Calculated properties

Calculations on Mg3La2YAg3 (Amm2) with HSE06 hybrid DFT (remark: doubtful: it includes the strain energy of another functional's geometry) yield an E_f of -0.29 eV/atom.